Computed values

1. Pd3Al7 (space group Im-3m): DFT (r2SCAN) mean atomic volume 16.6 Å³ per atom